{"compound": "amorphous Ga-Zn oxide (Ga:Zn = 1:5)", "system": "Zn atom (bonded to 5 O; 3.58 Å from the defect) at an O vacancy (charge 0; the missing O was bonded to 4 Zn; nearest metals Zn at 1.6 Å, Zn at 1.7 Å, Zn at 1.9 Å, Zn at 2.4 Å and Zn at 3.1 Å)", "method": "r²SCAN", "remark": "such values missed their lab check; a learned potential made the glass", "⁶⁷Zn quadrupolar coupling constant C_Q [MHz]": 13.9, "quadrupole asymmetry parameter η": 0.23}